With DFT-LDA, we obtain for LuScAs2O8 (I-4m2) a heat of formation of -2.6 eV atom⁻¹.